Simulation summary

P-doped GaAs (F-43m, 6.25% of As sites substituted, 1.4×10²¹ cm⁻³), periodic dopants in the neutral charge state, lattice vectors of the r2SCAN-relaxed undoped host, spin-orbit effects omitted | r²SCAN (remark: not checked against measurements) | conduction band energy at the L point with respect to the CBM in the pristine host: 0.411 eV | Δ(EL − Ec) of the L conduction valley on doping: -0.009 eV
bulk SiGe (F-43m) in which 1.56% of the germanium sites are occupied by vanadium (impurity density 3.7×10²⁰ cm⁻³), long-range-ordered alloy, regularly spaced neutral dopants, constrained to the pristine r2SCAN cell, no SO coupling | LAK on r²SCAN geometries (remark: not checked against measurements) | conduction band energy at the L point with respect to the CBM in the pristine host: 0.451 eV | Δ(EL − Ec) of the L conduction valley on doping: -0.012 eV
Hf-doped GaAs (F-43m, 6.25% of Ga sites substituted, 1.4×10²¹ cm⁻³), periodic dopants in the neutral charge state, lattice vectors of the r2SCAN-relaxed undoped host, spin-orbit effects omitted | HSE06 on r²SCAN geometries (remark: not checked against measurements) | conduction band energy at the L point with respect to the CBM in the pristine host: 0.414 eV | Δ(EL − Ec) of the L conduction valley on doping: -0.090 eV
P-doped ZnTe (F-43m, 6.25% of Te sites substituted, 1.1×10²¹ cm⁻³), ordered neutral dopants, r2SCAN+rVV10 lattice parameters of the pristine host, spin-orbit coupling neglected | LAK on r²SCAN geometries (remark: not checked against measurements) | conduction band energy at the L point with respect to the CBM in the pristine host: 0.256 eV | Δ(EL − Ec) of the L conduction valley on doping: 0.043 eV